Task: estimate the r2SCAN+rVV10 result for monoclinic Ti$_{2}$Ni$_{3}$Bi$_{3}$ (Cm).
Answer: density ρ 9.37 g/cm³, formation energy with respect to competing phases 63 meV/atom, cohesive energy per atom 4.27 eV per atom and D(E$_{F}$) 0.50 per eV per atom

Task: estimate the DFT-r2SCAN result for tetragonal TiW$_{2}$Ni (P4/nmm) (without spin polarization).
Answer: density ρ 13.50 g/cm³, cohesive energy per atom 6.50 eV per atom and D(E$_{F}$) 0.518 per eV per atom

Task: estimate the r2SCAN+rVV10 result for orthorhombic In$_{2}$UO$_{6}$ (Pbcn).
Answer: density ρ 7.90 g/cm³ and cohesive energy per atom 5.65 eV per atom

Q: What does DFT-r2SCAN give for cubic CrCo$_{6}$Ga (Fm-3m)?
A: The density ρ is 8.73 g/cm³, the cohesive energy per atom is 4.24 eV per atom and the D(E$_{F}$) is 0.971 per eV per atom.

Task: estimate the r2SCAN+rVV10 result for Al3Si4Sb3 (Imm2).
Answer: density ρ 3.68 g/cm³, formation energy with respect to competing phases 105 meV/atom and cohesive energy per atom 3.93 eV per atom

Q: What does r2SCAN+rVV10 give for monoclinic YInHfTe$_{5}$ (P2$_{1}$/m)?
A: The density ρ is 6.07 g/cm³, the formation energy with respect to competing phases is 38 meV/atom and the cohesive energy per atom is 4.26 eV per atom.

Q: What does r2SCAN+rVV10 give for TiRu2P3 (Pnma) (no spin)?
A: The density ρ is 6.64 g/cm³, the cohesive energy per atom is 5.66 eV per atom and the D(E$_{F}$) is 0.296 per eV per atom.

Q: What does DFT-r2SCAN give for trigonal TiCo$_{5}$Bi (P3)?
A: The density ρ is 9.32 g/cm³, the formation energy with respect to competing phases is 57 meV/atom, the cohesive energy per atom is 4.43 eV per atom and the D(E$_{F}$) is 0.43 per eV per atom.

Task: estimate the r2SCAN+U result for Au5VO4 (P-1).
Answer: density ρ 11.48 g/cm³, formation energy with respect to competing phases 43 meV/atom and D(E$_{F}$) 0.12 per eV per atom

Q: What does DFT-r2SCAN give for Mn3Ni24Si5 (Pm-3m)?
A: The density ρ is 8.32 g/cm³, the formation energy with respect to competing phases is 32 meV/atom, the cohesive energy per atom is 4.84 eV per atom and the D(E$_{F}$) is 0.62 per eV per atom.

Task: estimate the DFT-r2SCAN result for orthorhombic TaPd$_{2}$Ge$_{3}$ (Cmcm).
Answer: density ρ 10.47 g/cm³, formation energy with respect to competing phases 306 meV/atom, cohesive energy per atom 4.72 eV per atom and D(E$_{F}$) 0.45 per eV per atom

Q: What does DFT-r2SCAN give for Ge2O3(TeO3) (Cm)?
A: The density ρ is 6.01 g/cm³ and the cohesive energy per atom is 4.47 eV per atom.

Task: estimate the DFT-r2SCAN result for MgSiO3 (C2/c).
Answer: density ρ 2.89 g/cm³, formation energy with respect to competing phases 143 meV/atom and cohesive energy per atom 5.91 eV per atom
In experiments on MgSiO3 (enstatite, Pbca), the density is 3.2 g/cm³ (298 K).

Task: estimate the DFT-r2SCAN result for triclinic Y$_{4}$AgGa$_{3}$ (P-1).
Answer: density ρ 5.79 g/cm³, formation energy with respect to competing phases 15 meV/atom, cohesive energy per atom 4.12 eV per atom and D(E$_{F}$) 0.60 per eV per atom

Task: estimate the DFT-r2SCAN result for cubic SiF$_{4}$ (I-43m).
Answer: density ρ 2.23 g/cm³, formation energy with respect to competing phases -3342 meV/atom and cohesive energy per atom 5.02 eV per atom
Experimentally, it has a density of 2.12 g/cm³ (cubic).

Task: estimate the DFT-r2SCAN result for orthorhombic NiB$_{4}$N$_{4}$ (Pmm2).
Answer: density ρ 4.52 g/cm³, formation energy with respect to competing phases 143 meV/atom, cohesive energy per atom 6.48 eV per atom and D(E$_{F}$) 0.10 per eV per atom

Task: estimate the r2SCAN+U result for Ba11Fe6O8(AsO4)8 (C2/m).
Answer: density ρ 4.86 g/cm³

Q: What does r2SCAN+rVV10 give for orthorhombic Te$_{2}$Se$_{2}$O$_{3}$ (P2$_{1}$2$_{1}$2$_{1}$)?
A: The density ρ is 5.30 g/cm³, the formation energy with respect to competing phases is 75 meV/atom and the cohesive energy per atom is 3.36 eV per atom.

Task: estimate the DFT-r2SCAN result for Fe8C (I4/mmm).
Answer: density ρ 7.58 g/cm³, cohesive energy per atom 4.94 eV per atom and D(E$_{F}$) 0.463 per eV per atom

Task: estimate the DFT-r2SCAN result for defect chalcopyrite ZnAl$_{2}$Se$_{4}$.
Answer: density ρ 4.27 g/cm³, formation energy with respect to competing phases -30 meV/atom and cohesive energy per atom 3.67 eV per atom
In the lab, it shows a density of 4.37 g/cm³ (direct experimental density, not x-ray).

Task: estimate the DFT-PBEsol result for tetragonal LaCoC (P4$_{2}$/mmc).
Answer: density ρ 6.97 g/cm³ and D(E$_{F}$) 0.65 per eV per atom

Task: estimate the DFT-r2SCAN result for B1 LaN.
Answer: density ρ 6.80 g/cm³ and cohesive energy per atom 5.88 eV per atom
In experiments on LaN (Fm-3m), the density is 6.73 g/cm³ and the cohesive energy is 1205 kJ/mol (heats of formation).

Q: What does DFT-r2SCAN give for monoclinic B$_{2}$N$_{2}$Se (P2)?
A: The density ρ is 2.33 g/cm³, the formation energy with respect to competing phases is 20 meV/atom and the cohesive energy per atom is 5.98 eV per atom.

Q: What does DFT-r2SCAN give for rhombohedral Mg$_{3}$WO$_{6}$ (R-3) (without spin polarization)?
A: The density ρ is 5.40 g/cm³ and the cohesive energy per atom is 5.76 eV per atom.